* molybdenum disilicide [No. 139], vacancy-assisted tungsten migration, on the Mo sublattice, in a pair with one Mo vacancy: optB86b-vdW on r²SCAN geometries (remark: the same calculation in r2SCAN missed its lab check; may not be converged with the cell's size; a structure wasn't relaxed in its final electronic state) diffusion activation energy at constant vacancy concentration 6.26 eV
* hafnium mononitride [No. 225], vacancy-assisted silver migration, on the Hf sublattice, in a pair with one Hf vacancy: PBEsol on r²SCAN geometries (remark: the same calculation in r2SCAN missed its lab check) diffusion activation energy at constant vacancy concentration 3.65 eV
* N3 Ta4 [No. 139], vacancy-assisted molybdenum migration, ordered compound, not a random alloy, X_Ta–V_Ta pair (X = migrating atom): optB86b-vdW on r²SCAN geometries (remark: the same calculation in r2SCAN missed its lab check) diffusion activation energy at constant vacancy concentration 4.51 eV
* scandium trialuminide [No. 221], vacancy-assisted niobium migration, on the Al sublattice, in a pair with one Al vacancy: DFT (r2SCAN) (remark: this method missed its lab check; sensitive to the numerical settings) diffusion activation energy at constant vacancy concentration 1.25 eV